Crystal  Symmetry  System  Theory  Remark  Result
HfZr2NbN4  R-3m, no. 166  -  HSE06  -  density of states within about 0.4 eV of the Fermi level 0.299 states/eV per atom
Sr2Pt4Zn3In  P-4m2  -  r2SCAN+SOC  -  density of states within about 0.4 eV of the Fermi level 0.332 states/eV per atom
Ir3PtGe4  Pm  -  r2SCAN  -  density of states within about 0.4 eV of the Fermi level 0.349 states/eV per atom
2H-NbS2  -  In_Nb center, substitution level 1/8  HSE06+D3(BJ)  -  density of states within about 0.4 eV of the Fermi level 0.355 states/eV per atom
Cu2GeS3  Imm2, no. 44  Mo_Cu center, substitution level 1/10  r2SCAN  -  density of states within about 0.4 eV of the Fermi level 0.184 states/eV per atom
Nb3Co3GeSi2  P-6, no. 174  Ga_Si center (next to 3 Co and 6 Nb), x_Ga = 25%  WC  doubtful: the average over energy may be far from the value at the Fermi level itself, and can even change the other way  density of states within about 0.4 eV of the Fermi level 0.842 states/eV per atom; spin polarisation near the Fermi level -2.45 %
Sc4PAsSb2  P2/m, no. 10  neutral As_i center, 32-atom simulation cell  HSE06  -  density of states within about 0.4 eV of the Fermi level 0.228 states/eV per atom
La3TiPd12  P4/mmm, no. 123  -  AM05  -  density of states within about 0.4 eV of the Fermi level 0.305 states/eV per atom